Calculated properties

Q: What does r2SCAN-D4//ωB97X-D3(BJ) give for the gas-phase dissociative electron attachment e⁻ + Ga(allyl)Me2 → GaMe2⁻ + allyl (remark: not checked against measurements)?
A: The 0 K thermochemical threshold energy is 1.42 eV.

Q: What does PBE0-D3(BJ)//ωB97X-D3(BJ) give for LuH2⁻ formation by electron attachment to gas-phase LuH3 with loss of a neutral hydrogen atom (remark: not checked against measurements)?
A: The 0 K thermochemical threshold energy is 2.04 eV.

Task: estimate the PBE0-D3(BJ)//ωB97X-D3(BJ) result for the gas-phase dissociative ionization e⁻ + TiH3(SH) → TiH3⁺ (rearranged) + SH + 2 e⁻ (remark: not checked against measurements).
Answer: 0 K thermochemical threshold energy 10.24 eV

Task: estimate the PBE0-D3(BJ)//ωB97X-D3(BJ) result for the gas-phase dissociative ionization e⁻ + CuCp(CNMe) → CuCp + CNMe⁺ + 2 e⁻ (CNMe: methyl isocyanide) (remark: not checked against measurements).
Answer: 0 K thermochemical threshold energy 13.45 eV

Q: What does r2SCAN-D4//ωB97X-D3(BJ) give for the gas-phase dissociative ionization e⁻ + InH2Ph → InHPh⁺ + H + 2 e⁻ (remark: not checked against measurements)?
A: The 0 K thermochemical threshold energy is 9.11 eV.

Q: What does B2GP-PLYP-D3(BJ)//ωB97X-D3(BJ) give for the gas-phase dissociative electron attachment e⁻ + WCl5(OH2) → WCl5⁻ + H2O (remark: not checked against measurements)?
A: The 0 K thermochemical threshold energy is -2.65 eV.

Q: What does CCSD(T)//ωB97X-D3(BJ) give for the gas-phase dissociative ionization e⁻ + AlCl3(SMe2) → AlCl2(SMe2) + Cl⁺ + 2 e⁻ (remark: not checked against measurements)?
A: The 0 K thermochemical threshold energy is 18.17 eV.

Q: What does PBE0-D3(BJ)//ωB97X-D3(BJ) give for dissociative electron attachment to gas-phase Pt(CO)2 producing Pt(CO)⁻ and CO (remark: not checked against measurements)?
A: The 0 K thermochemical threshold energy is 1.05 eV.

Task: estimate the B2GP-PLYP-D3(BJ)//ωB97X-D3(BJ) result for the gas-phase electron-impact dissociative ionization Rh(OAc) + e⁻ → Rh⁺ + OAc + 2e⁻ (remark: not checked against measurements; an atom's spin-orbit lowering may be too small).
Answer: 0 K thermochemical threshold energy 10.94 eV

Q: What does PBE0-D3(BJ)//ωB97X-D3(BJ) give for the gas-phase dissociative ionization e⁻ + ZrF(OH) → Zr(OH)⁺ + F + 2 e⁻ (remark: not checked against measurements; a ground state's spin is unsure)?
A: The 0 K thermochemical threshold energy is 12.73 eV.

Task: estimate the CCSD(T)//ωB97X-D3(BJ) result for the gas-phase dissociative ionization e⁻ + IrMeCl3 → IrMeCl2 + Cl⁺ + 2 e⁻ (remark: not checked against measurements).
Answer: 0 K thermochemical threshold energy 15.20 eV

Task: estimate the CCSD(T)//ωB97X-D3(BJ) result for the gas-phase dissociative electron attachment e⁻ + Ir(CNMe) → Ir + CNMe⁻ (as loosely held pieces) (CNMe: methyl isocyanide) (remark: not checked against measurements; some of this molecule's thresholds have a large triples correction).
Answer: 0 K thermochemical threshold energy 2.92 eV

Task: estimate the r2SCAN-D4//ωB97X-D3(BJ) result for the gas-phase dissociative electron attachment e⁻ + Si(CH2Ph)(OMe)3 → Si(CH2Ph)(OMe)2 + OCH3⁻ (remark: not checked against measurements).
Answer: 0 K thermochemical threshold energy 3.49 eV

Q: What does PBE0-D3(BJ)//ωB97X-D3(BJ) give for the gas-phase ion-pair formation e⁻ + CF3COMe → CF3C(O)CH2⁺ (rearranged) + H⁻ + e⁻ (parent molecule: 1,1,1-trifluoroacetone) (remark: not checked against measurements)?
A: The 0 K thermochemical threshold energy is 13.01 eV.

Task: estimate the r2SCAN-D4//ωB97X-D3(BJ) result for dissociative electron attachment to gas-phase GeH(CF3) yielding H⁻ and Ge(CF3) (remark: not checked against measurements).
Answer: 0 K thermochemical threshold energy 2.18 eV

Q: What does CCSD(T)//ωB97X-D3(BJ) give for the gas-phase dissociative electron attachment e⁻ + SnClBr3 → SnClBr2⁻ + Br (remark: not checked against measurements)?
A: The 0 K thermochemical threshold energy is -1.09 eV.

Q: What does ωB97M-V//ωB97X-D3(BJ) give for the ionizing collision of an electron with a free Zr(O)H2 molecule producing ZrH2 + O⁺ + 2e (remark: not checked against measurements)?
A: The 0 K thermochemical threshold energy is 21.64 eV.

Task: estimate the ωB97M-V//ωB97X-D3(BJ) result for the gas-phase dissociative ionization e⁻ + RhMeF2 → RhF2 + CH3⁺ + 2 e⁻ (remark: not checked against measurements).
Answer: 0 K thermochemical threshold energy 11.46 eV

Task: estimate the ωB97M-V//ωB97X-D3(BJ) result for the gas-phase dissociative ionization e⁻ + Sn(OMe)3 → Sn(OMe)2⁺ (rearranged) + OCH3 + 2 e⁻ (remark: not checked against measurements).
Answer: 0 K thermochemical threshold energy 9.49 eV

Q: What does CCSD(T)//ωB97X-D3(BJ) give for C2H⁺ formation from an isolated C4H2 molecule (e⁻ + C4H2 → C2H + C2H⁺ + 2e⁻) (parent molecule: butadiyne)?
A: The 0 K thermochemical threshold energy is 18.53 eV.

Task: estimate the B2GP-PLYP-D3(BJ)//ωB97X-D3(BJ) result for the gas-phase ion-pair formation e⁻ + Ga(EtCp)Me → Ga(EtCp)⁺ + CH3⁻ + e⁻ (remark: not checked against measurements).
Answer: 0 K thermochemical threshold energy 8.14 eV

Q: What does B2GP-PLYP-D3(BJ)//ωB97X-D3(BJ) give for the gas-phase electron–CF3CH2CHF2 collision process yielding the CF3CH2CHF⁺ fragment ion, a neutral F atom and 2 free electrons (parent molecule: 1,1,1,3,3-pentafluoropropane) (remark: this method's mean absolute error is over its lab check's limit)?
A: The 0 K thermochemical threshold energy is 13.49 eV.

Q: What does CCSD(T)//ωB97X-D3(BJ) give for the gas-phase dissociative ionization e⁻ + BEt2Cl → BEt2 + Cl⁺ + 2 e⁻ (remark: not checked against measurements)?
A: The 0 K thermochemical threshold energy is 18.25 eV.

Task: estimate the CCSD(T)//ωB97X-D3(BJ) result for the gas-phase dissociative ionization e⁻ + iPrNH2 → NHiPr⁺ (rearranged) + H + 2 e⁻ (parent molecule: isopropylamine).
Answer: 0 K thermochemical threshold energy 9.14 eV

Task: estimate the PBE0-D3(BJ)//ωB97X-D3(BJ) result for the gas-phase dissociative ionization e⁻ + TaCl4(OPh) → TaCl4 + OPh⁺ + 2 e⁻ (remark: not checked against measurements).
Answer: 0 K thermochemical threshold energy 11.92 eV

Q: What does ωB97M-V//ωB97X-D3(BJ) give for the gas-phase dissociative electron attachment e⁻ + InCl2(OSiMe3) → InCl(OSiMe3) + Cl⁻ (remark: not checked against measurements)?
A: The 0 K thermochemical threshold energy is 0.20 eV.

Task: estimate the ωB97M-V//ωB97X-D3(BJ) result for the gas-phase dissociative electron attachment e⁻ + ZnMe(OH) → Zn(OH) + CH3⁻ (remark: not checked against measurements).
Answer: 0 K thermochemical threshold energy 3.21 eV

Q: What does ωB97M-V//ωB97X-D3(BJ) give for the gas-phase dissociative electron attachment e⁻ + AlH2Br → AlHBr + H⁻ (remark: not checked against measurements)?
A: The 0 K thermochemical threshold energy is 2.81 eV.

Q: What does r2SCAN-D4//ωB97X-D3(BJ) give for the polar dissociation of an isolated BH2(NCO) molecule to BH(NCO)⁺ and H⁻ by electron impact (remark: not checked against measurements)?
A: The 0 K thermochemical threshold energy is 10.64 eV.

Q: What does PBE0-D3(BJ)//ωB97X-D3(BJ) give for the gas-phase dissociative electron attachment e⁻ + AlH(NHtBu) → AlH⁻ + NHtBu (remark: not checked against measurements)?
A: The 0 K thermochemical threshold energy is 2.53 eV.

Q: What does CCSD(T)//ωB97X-D3(BJ) give for the gas-phase dissociative electron attachment e⁻ + InCl(OEt) → In(OEt) + Cl⁻ (remark: not checked against measurements)?
A: The 0 K thermochemical threshold energy is -1.58 eV.

Q: What does ωB97M-V//ωB97X-D3(BJ) give for the production of CF3⁻ plus CHF2CH2 by dissociative attachment of a free electron to vapor-phase CF3CH2CHF2 (parent molecule: 1,1,1,3,3-pentafluoropropane) (remark: not checked against measurements)?
A: The 0 K thermochemical threshold energy is 2.47 eV.